the reaction TiCl4* → TiCl3* + Cl* on Al-terminated γ-TiAl(110) was studied in RPBE//rev-vdW-DF2 (remark: this method puts whole depositions too far uphill; may include the slab's own magnetism), where its reaction energy (each species adsorbed separately) equals 0.31 eV. Within r2SCAN+rVV10//rev-vdW-DF2, Cl transfer from adsorbed SiClF₃ to the Si/Ti-terminated C54-TiSi₂(131) surface (unit cell with a < b < c) to give SiF₃* and Cl* (remark: not checked against measurements) is found to have a reaction energy (each species adsorbed separately) of -1.94 eV. Within r2SCAN+rVV10//rev-vdW-DF2, the reaction Ru(C6H6)(chd)* → Ru(cyclo[CCHCHCHCHCH])(chd)* + H* on Ru/Si-terminated CsCl-type RuSi(110) (chd: 1,3-cyclohexadiene) (remark: this method puts whole depositions too far uphill) is found to have a reaction energy (each species adsorbed separately) of -1.39 eV. the reaction Mo((CH3)3CN)(N(CH3)2)* → Mo((CH3)3CN)* + N(CH3)2* on Mo(110) was studied in RPBE//rev-vdW-DF2 (remark: this method puts whole depositions too far uphill; a bond is so stretched that an adsorbate may be little more than its pieces; a ligand is bound by another atom than usual), where its reaction energy (each species adsorbed separately) equals -0.16 eV. The reaction Ru(cymene)(chd) → Ru(cymene)* + chd (with further changes of bonds; Ru(cymene)(chd) = (1,3-cyclohexadiene)(p-cymene)ruthenium) on amorphous SiO₂ with 4.1×10¹⁴ OH/cm² (1.45 nm² periodic slab model) was studied in ωB97M-V//r2SCAN+rVV10 (remark: not checked against measurements; one patch of a glass that a learned potential made; other bonds change too; the slab has a lower form), where its reaction energy (from the separated reactants to the separated products) equals 0.81 eV. Within rev-vdW-DF2, CH₃C(CH₃)OH(ads) → CH₃C(CH₃)O(ads) + H(ads) on the Rh(111) surface (remark: not checked against measurements) is found to have a reaction energy (each species adsorbed separately) of -0.29 eV. the elementary step WOCl₄* + B* → WOCl₃* + BCl* on W(110) was studied in r2SCAN+rVV10//rev-vdW-DF2 (remark: this method puts whole depositions too far uphill), where its reaction energy (each species adsorbed separately) equals -0.52 eV. Within HSE06-D3(BJ)//r2SCAN+rVV10, the etch step *HfF2 + HCl(g) → *HfF2-Cl + H (on 1 O) (HCl splitting its H-Cl bond) on fluorinated monoclinic HfO2(001), with 7.6 bridging F per nm² (in-plane supercell area: 1.06 nm2) (remark: not checked against measurements; the surface is metastable, as it has a lower form) is found to have a reaction energy (from the separated reactants to the product) of -1.44 eV.